With hybrid DFT (HSE06), we obtain for a N–Ca defect pair (NO–CaHf) in monoclinic hafnium dioxide (charge -2, spin 1/2, on the O site with 4 Hf at a mean 2.20 Å, about C1 symmetry, nucleus: Hf with 6 O at 2.04 to 2.30 Å and 1 N at 2.14 Å, 2.14 Å from the atom with the most spin) (remark: the isotropic part lacks core polarization) a principal ¹⁷⁷Hf hyperfine value (smallest in size) of -17.3 MHz, a principal ¹⁷⁷Hf hyperfine value (middle in size) of -19.3 MHz and a principal ¹⁷⁷Hf hyperfine value (largest in size) of -21.3 MHz.